We ran LDA on Si$_3$C (space group P$\bar{3}$m1) and found that its energy of formation is 0.3 eV per atom. When Mo$_2$IrRh (space group P4/mmm) is calculated with LDA, the energy of formation is -0.3 eV per atom. When CdHgSe$_2$ (space group Cm) is calculated with BEEF-vdW, the energy of formation is -0.3 eV per atom. We ran GGA-PBEsol on CaTi$_2$Pt$_2$ (space group I4/mmm) and found that its energy of formation is -0.8 eV per atom. When CaLaZn3In (space group P3m1) is calculated with GGA-PBEsol, the energy of formation is -0.4 eV per atom. When Ti$_2$SiSb$_3$ (space group P$\bar{4}$m2) is calculated with GGA-PBEsol, the energy of formation is -0.5 eV per atom. We ran HSE on Mg$_3$CdB$_8$ (space group P6/mmm) and found that its energy of formation is 0.0 eV per atom. We ran LDA on Cs$_2$MgI$_2$Br$_2$ (space group I4/mmm) (remark: doubtful: it includes the strain energy of another functional's geometry) and found that its energy of formation is -1.8 eV per atom.